LaTeF [#194]; HSE06+SOC; undoped Seebeck coefficient α at 600 K (scattering rate ∝ DOS) -811 μV K⁻¹